Calculated properties

Formula & Space group & Case & Theory & Near-Fermi-level density of states (DOS, window half-width ≈ 0.4 eV) [states/eV per atom] \\
\hline
CuSnSb & P3m1 & neutral Sn interstitial, 27-atom cell & DFT-LDA & 0.439 \\